{"formula": "ZrTaN", "sg": "P4/nmm", "xc": "DFT-r2SCAN", "nearest neighbours (Ta–N) [Å]": 2.11, "nearest neighbours (Zr–N) [Å]": 2.22}
{"formula": "1T-CrSe2", "xc": "r2SCAN+rVV10", "nearest neighbours (Cr–Se) [Å]": 2.49}